Computed values

compound & symmetry & system & method & result \\
\hline
CoAgAl3 & P3m1 & Ga substituting for Al (8-fold site), 1 in 18 & GGA-PBEsol & density of states N(E) averaged over approximately EF ± 0.4 eV 0.317 states/eV per atom \\
Ga2Ni4YLa & P-6m2, hexagonal & Cu substitutional on Ni (CuNi) (next to 3 Ga, 1 La, 3 Ni and 3 Y), 1-in-16 replacement & r2SCAN+rVV10 & density of states N(E) averaged over approximately EF ± 0.4 eV 0.597 states/eV per atom \\
Mo2Nb2S7Se & P3m1, trigonal & Br substitutional on S (BrS) (site 1 of 7), 1-in-21 replacement & LDA & density of states N(E) averaged over approximately EF ± 0.4 eV 0.349 states/eV per atom \\
pyrite-type FeTe2 & - & - & r²SCAN & density of states N(E) averaged over approximately EF ± 0.4 eV 0.979 states/eV per atom \\
Co7Cu & Fm-3m & neutral Co-on-Cu antisite, 32-atom cell & r2SCAN+rVV10 & density of states N(E) averaged over approximately EF ± 0.4 eV 0.828 states/eV per atom; spin polarization near the Fermi level -69.26 %; M_tot per cell 53.17 μ_B; maximum atom-resolved spin moment 1.929 μ_B \\
SnAgBa & P4/nmm, tetragonal & - & GGA-PBEsol & density of states N(E) averaged over approximately EF ± 0.4 eV 0.646 states/eV per atom \\
Al2CuAg3 & P3m1, trigonal & Ga substitutional on Al (GaAl) (site 2 of 2), 1-in-8 replacement & GGA-PBEsol & density of states N(E) averaged over approximately EF ± 0.4 eV 0.293 states/eV per atom \\
W3TaS7Se & Cm, monoclinic & neutral S vacancy (VS) (site 2 of 7), periodic cell with 24 atoms & rVV10 & density of states N(E) averaged over approximately EF ± 0.4 eV 0.346 states/eV per atom \\
L12 Co3Ta & - & - & LDA & density of states N(E) averaged over approximately EF ± 0.4 eV 1.165 states/eV per atom \\
W2ReO9 & Cmmm & - & r²SCAN & density of states N(E) averaged over approximately EF ± 0.4 eV 0.152 states/eV per atom \\
Ni4Hf3Si2 & P31m, trigonal & - & GGA-PBEsol & density of states N(E) averaged over approximately EF ± 0.4 eV 0.735 states/eV per atom \\
Al4InPt3Ca2 & P-4m2, tetragonal & - & rev-vdW-DF2 & density of states N(E) averaged over approximately EF ± 0.4 eV 0.464 states/eV per atom \\